DFT results

GaB2As2Sb (No. 44) / mTASK / density of states within about 0.2 eV of the Fermi energy 0.034 states/eV per atom
Y2Au3Si (Pmm2), +1.5% biaxial strain in the (100) plane / vdW-DF-C09 / density of states within about 0.2 eV of the Fermi energy 0.475 states/eV per atom
TaWNbC3 (No. 156) / MS2 / density of states within about 0.2 eV of the Fermi energy 0.387 states/eV per atom
BaScB2O6 (No. 148), -2% uniaxial strain along [1-100] / r²SCAN-L / density of states within about 0.2 eV of the Fermi energy 0.519 states/eV per atom
BaCuSO (No. 47), +0.75% uniaxial strain along [001] / r²SCAN+D3(BJ)-ATM / density of states within about 0.2 eV of the Fermi energy 0.375 states/eV per atom / average band velocity magnitude at EF 4.587 10⁵ m/s
LuAl2Ga6 (No. 191) / r2SCAN (remark: doubtful: the k-mesh, or the interpolation on it, may be too coarse) / density of states within about 0.2 eV of the Fermi energy 0.337 states/eV per atom
Sb2Al3PAs4 (No. 44) / PBEsol / density of states within about 0.2 eV of the Fermi energy 0.367 states/eV per atom
TaVMo (No. 74) / TM / density of states within about 0.2 eV of the Fermi energy 0.469 states/eV per atom
TiV3In2B2 (No. 156) / HSE06 / density of states within about 0.2 eV of the Fermi energy 0.240 states/eV per atom
LaPd4Al3 (No. 12), +2% biaxial strain in the (0001) plane / HSE06 / density of states within about 0.2 eV of the Fermi energy 0.378 states/eV per atom
Ce2CuRh5B2 (No. 139) / PBEsol (remark: doubtful) / density of states within about 0.2 eV of the Fermi energy 1.664 states/eV per atom / degree of spin polarisation around EF 43.18 %
Ca8Co (Fm-3m), +0.75% uniaxial strain along [110] / r2SCAN (remark: doubtful) / density of states within about 0.2 eV of the Fermi energy 0.753 states/eV per atom
TiPtNiHg (No. 119) / r2SCAN / density of states within about 0.2 eV of the Fermi energy 0.827 states/eV per atom / average band velocity magnitude at EF 1.493 10⁵ m/s
Mg2HgSnSe4 (No. 25) / HSE06 / density of states within about 0.2 eV of the Fermi energy 0.126 states/eV per atom
Pd3In2 (No. 164) / AM05 / density of states within about 0.2 eV of the Fermi energy 0.455 states/eV per atom
Zr4Te5S (No. 12), -1.5% biaxial strain in the (010) plane / PBEsol (remark: doubtful) / density of states within about 0.2 eV of the Fermi energy 0.357 states/eV per atom